Simulation summary

[r2SCAN + harmonic transition-state theory] a regular In-O bond near the interface of amorphous SiO2 on amorphous InGaZnO4, 1.8 Å into the amorphous InGaZnO4 from interface 1, total charge 0, reaction: In-O + H2 → In-H + H-O (remark: one path at one site in one model; only H's modes are counted; no tunnelling; not checked against measurements): kinetic isotope effect on the forward rate, hydrogen over deuterium (at 125 °C) = 2.2, kinetic isotope effect on the forward rate, hydrogen over deuterium (at 400 °C) = 2.0
[r2SCAN + harmonic transition-state theory] interfacial Si dangling bond (O₂Si back-bonds) at the Si(110)/SiO₂ interface, 1.4 Å into the amorphous SiO2 from interface 1, total charge 0, reaction: Si• + NH3 → Si-NH2 + H (remark: one path at one site in one model; the released atom ends up bonded, not free; an end point may not be fully relaxed; more than one step, with one saddle converged; only H's modes are counted; no tunnelling; not checked against measurements): kinetic isotope effect on the forward rate, hydrogen over deuterium (at 125 °C) = 1.5, kinetic isotope effect on the forward rate, hydrogen over deuterium (at 400 °C) = 1.4